Calculated properties

gaseous MnEt(CO)5, name: pentacarbonyl(ethyl)manganese
functional: binary-encounter-Bethe (BEB) theory on Hartree-Fock orbitals with an ωB97M-V threshold
remark: not checked against measurements; its ionization threshold is unsure
electron-impact TICS at 70 eV: 20.9 Å²
electron-impact TICS at 100 eV: 21.5 Å²
electron-impact TICS at 200 eV: 18.5 Å²
electron-impact TICS at 500 eV: 11.7 Å²
electron-impact TICS at 1000 eV: 7.28 Å²

gaseous Cu(acac)(C2H4), name: (acetylacetonato)(ethylene)copper
functional: binary-encounter-Bethe (BEB) theory on G0W0 levels//ωB97X-D3(BJ)
remark: not checked against measurements
electron-impact TICS at 70 eV: 24.7 Å²
electron-impact TICS at 100 eV: 24.9 Å²
electron-impact TICS at 200 eV: 21.1 Å²
electron-impact TICS at 500 eV: 13.3 Å²
electron-impact TICS at 1000 eV: 8.31 Å²

gaseous RhH(OAc)2, name: bis(acetato)hydridorhodium
functional: binary-encounter-Bethe (BEB) theory on G0W0 levels//ωB97X-D3(BJ)
remark: not checked against measurements
electron-impact TICS at 70 eV: 22.1 Å²
electron-impact TICS at 100 eV: 22.2 Å²
electron-impact TICS at 200 eV: 18.6 Å²
electron-impact TICS at 500 eV: 11.4 Å²
electron-impact TICS at 1000 eV: 7.05 Å²

gaseous CdS, name: cadmium monosulfide
functional: binary-encounter-Bethe (BEB) theory on G0W0 levels//ωB97X-D3(BJ)
remark: not checked against measurements
electron-impact TICS at 70 eV: 10.0 Å²
electron-impact TICS at 100 eV: 9.38 Å²
electron-impact TICS at 200 eV: 7.25 Å²
electron-impact TICS at 500 eV: 4.27 Å²
electron-impact TICS at 1000 eV: 2.60 Å²